DFT results

When the initial uptake of methoxo(methyl)bis(methylcyclopentadienyl)hafnium after the inhibitor trimethoxy(propyl)silane (100 Pa; a layer with a one-molecule gap in each cell wherever it stays) on clean Cu(111) compared with amorphous HfO2 with an OH density of 6.7 nm⁻² (p_precursor = 10 Pa) is calculated with transition-state theory on optB88-vdW//r2SCAN+rVV10 (no better than guessing on published processes) (remark: r2SCAN+rVV10 missed its lab check on sticking probabilities; first steps on ideal surfaces, not a film's selectivity; one patch of a glass that a learned potential made; the limits are for a further step that takes 1 s or no time; this approach missed its lab check on selectivity), the lower limit of log10 r_uptake(Cu(111)) − log10 r_uptake(HfO2) at 150 °C is -10.3 and the upper limit of the log10 uptake-rate ratio Cu(111)/HfO2 at 150 °C is 10.9.